First-principles data

Compound  Space group  Case  Method  Remark  Isotropic hyperfine coupling constant of ¹⁷⁷Hf [MHz]  Axial hyperfine constant b of hafnium-177 with A∥ = a + 2b [MHz]
monoclinic HfO2  P21/c  interstitial Hf, charge -1, spin 1/2, about C1 symmetry, nucleus: Hf with 7 O at 2.08 to 2.32 Å and 1 Hf at 2.61 Å, 2.61 Å from the atom with the most spin  DD-PBE0 on HSE06 geometries  hardly checked against measurements for such a metal; the orbital term is left out, and may be large; the isotropic part lacks core polarization  -13.5  4.63
HfZrO4  Pc  interstitial O, polar orthorhombic phase, Hf and Zr in alternate (001) planes, charge +1, spin 1/2, about C1 symmetry, nucleus: Hf with 7 O at 2.04 to 2.22 Å, 2.14 Å from the atom with the most spin  DD-PBE0 on HSE06 geometries  this charge is never the stable one; the isotropic part lacks core polarization  -3.43  0.66